Calculated properties

At the HSE06 level, Y on Ga's site in α-Ga2O3 [R-3c] shows an Y–O nearest-neighbour bond length for charge +2 of 2.05 Å, a distance of the Y atom from the lattice site, charge +2 of 0.40 Å, an Y–O nearest-neighbour bond length for charge 0 of 2.10 Å and a distance of the Y atom from the lattice site, charge 0 of 0.19 Å.
At the r²SCAN level, Y_In in rhombohedral ZnInGaO₄ [R3m] shows an Y–O nearest-neighbour bond length for charge 0 of 2.26 Å and a distance of the Y atom from the lattice site, charge 0 of 0.16 Å.
According to HSE06, Y_Ti in rutile TiO₂ [P4₂/mnm] has an Y–O nearest-neighbour bond length for charge +1 of 2.12 Å, a distance of the Y atom from the lattice site, charge +1 of 0.46 Å, an Y–O nearest-neighbour bond length for charge -1 of 2.16 Å and a distance of the Y atom from the lattice site, charge -1 of 0.12 Å.
According to DD-RSH-CAM, Y_Si in sinoite (Si₂ON₂) has an Y–O nearest-neighbour bond length for charge +3 of 2.05 Å, a distance of the Y atom from the lattice site, charge +3 of 2.47 Å, an Y–O nearest-neighbour bond length for charge 0 of 2.01 Å, a distance of the Y atom from the lattice site, charge 0 of 0.82 Å, an Y–O nearest-neighbour bond length for charge -1 of 2.01 Å and a distance of the Y atom from the lattice site, charge -1 of 0.38 Å.
According to r²SCAN, Y_Hf in orthorhombic ordered Hf₀.₅Zr₀.₅O₂ [Cmmm] has an Y–O nearest-neighbour bond length for charge 0 of 2.18 Å and a distance of the Y atom from the lattice site, charge 0 of 0.13 Å.
According to HSE06, Y_Nb in B-Nb₂O₅ has an Y–O nearest-neighbour bond length for charge 0 of 2.15 Å, a distance of the Y atom from the lattice site, charge 0 of 0.06 Å, an Y–O nearest-neighbour bond length for charge -2 of 2.11 Å and a distance of the Y atom from the lattice site, charge -2 of 0.08 Å.
At the DD-RSH-CAM level, Y_Ce in ceria (CeO₂) shows an Y–O nearest-neighbour bond length for charge +3 of 2.18 Å, a distance of the Y atom from the lattice site, charge +3 of 0.40 Å, an Y–O nearest-neighbour bond length for charge +2 of 2.19 Å, a distance of the Y atom from the lattice site, charge +2 of 0.36 Å, an Y–O nearest-neighbour bond length for charge +1 of 2.25 Å and a distance of the Y atom from the lattice site, charge +1 of 0.26 Å.
At the HSE06 level, Y_Zr in tetragonal ZrO₂ [P4₂/nmc] (remark: this charge state isn't settled) shows an Y–O nearest-neighbour bond length for charge +1 of 2.17 Å, a distance of the Y atom from the lattice site, charge +1 of 0.09 Å, an Y–O nearest-neighbour bond length for charge -1 of 2.22 Å and a distance of the Y atom from the lattice site, charge -1 of 0.00 Å.
According to HSE06, Y_Si in zircon (ZrSiO₄) (remark: this charge state isn't settled) has an Y–O nearest-neighbour bond length for charge +3 of 2.00 Å, a distance of the Y atom from the lattice site, charge +3 of 1.57 Å, an Y–O nearest-neighbour bond length for charge +2 of 2.04 Å, a distance of the Y atom from the lattice site, charge +2 of 1.35 Å, an Y–O nearest-neighbour bond length for charge -1 of 2.00 Å and a distance of the Y atom from the lattice site, charge -1 of 0.02 Å.
At the HSE06 level, Y_Ge in alpha-quartz GeO₂ shows an Y–O nearest-neighbour bond length for charge +3 of 2.01 Å, a distance of the Y atom from the lattice site, charge +3 of 1.98 Å, an Y–O nearest-neighbour bond length for charge +1 of 2.04 Å, a distance of the Y atom from the lattice site, charge +1 of 1.47 Å, an Y–O nearest-neighbour bond length for charge -1 of 2.09 Å and a distance of the Y atom from the lattice site, charge -1 of 0.25 Å.
At the HSE06 level, Y on Nb's site in ferroelectric LiNbO3 [R3c] shows an Y–O nearest-neighbour bond length for charge +4 of 2.09 Å, a distance of the Y atom from the lattice site, charge +4 of 0.33 Å, an Y–O nearest-neighbour bond length for charge +2 of 2.11 Å, a distance of the Y atom from the lattice site, charge +2 of 0.25 Å, an Y–O nearest-neighbour bond length for charge -2 of 2.15 Å and a distance of the Y atom from the lattice site, charge -2 of 0.04 Å.
At the r²SCAN level, Y_Te in alpha-TeO₂ [P4₁2₁2] (remark: this charge state isn't settled) shows an Y–O nearest-neighbour bond length for charge +2 of 2.23 Å, a distance of the Y atom from the lattice site, charge +2 of 0.90 Å, an Y–O nearest-neighbour bond length for charge -1 of 2.18 Å and a distance of the Y atom from the lattice site, charge -1 of 0.35 Å.
At the DD-RSH-CAM level, Y_Ta in ferroelectric LiTaO₃ shows an Y–O nearest-neighbour bond length for charge +4 of 2.07 Å, a distance of the Y atom from the lattice site, charge +4 of 0.34 Å, an Y–O nearest-neighbour bond length for charge +3 of 2.08 Å, a distance of the Y atom from the lattice site, charge +3 of 0.16 Å, an Y–O nearest-neighbour bond length for charge +2 of 2.09 Å and a distance of the Y atom from the lattice site, charge +2 of 0.11 Å.
At the DD-RSH-CAM level, Y_Si in tetragonal HfSiO₄ [I4₁/amd] (remark: this charge state isn't settled) shows an Y–O nearest-neighbour bond length for charge +3 of 1.98 Å, a distance of the Y atom from the lattice site, charge +3 of 1.53 Å, an Y–O nearest-neighbour bond length for charge +2 of 2.01 Å, a distance of the Y atom from the lattice site, charge +2 of 1.35 Å, an Y–O nearest-neighbour bond length for charge 0 of 2.01 Å and a distance of the Y atom from the lattice site, charge 0 of 0.52 Å.
According to DD-RSH-CAM, Y_Ba in tetragonal BaTiO₃ (remark: the perfect host is probably unstable at 0 K) has an Y–O nearest-neighbour bond length for charge +1 of 2.25 Å, a distance of the Y atom from the lattice site, charge +1 of 0.58 Å, an Y–O nearest-neighbour bond length for charge 0 of 2.24 Å and a distance of the Y atom from the lattice site, charge 0 of 0.59 Å.